compound, space group, system, theory, electronic density of states near the Fermi level (within about 0.4 eV) [states/eV per atom]
HfZr6In, P4/mmm, "neutral In vacancy, 32-atom cell", r²SCAN, 1.184
tetragonal Cs4PtO4, No. 87, -, r²SCAN+D3(BJ), 0.731
tetragonal Zn3Al, No. 123, -, HSE06, 0.282
triclinic La3Ag3In, No. 2, -, HSE06, 0.826